Computed values

We ran r2SCAN on IrB3 in P-6m2 and found that its formation energy from the elements is 0.0 eV per atom.